First-principles data

## kesterite Cu$_2$ZnGeTe$_4$, temperature: 300
scattering in proportion to the density of states in r2SCAN with spin-orbit coupling results
undoped Seebeck coefficient at room temperature (scattering rate proportional to the DOS): -66 μV/K